DFT results

CuMoO4-III
functional: PBEsol+U
remark: without LO-TO splitting
highest phonon wavenumber at q = 0 (without LO–TO splitting): 880 cm⁻¹